First-principles data

crystal & symmetry & system & method & remark & volume [A^3/atom] \\
\hline
Co2PtAl3 & No. 65 & - & r2SCAN & - & 12.4 \\
Pd9Ni2Au & No. 123 & - & r2SCAN & doubtful & 14.7 \\
MgPb3Se2Te2 & No. 160 & -1% biaxial strain in the (10-10) plane & PBEsol & - & 28.6 \\
K2Li2SrP2 & No. 166 & - & PET-MAD-S 1.6 (machine-learned potential) & - & 31.7 \\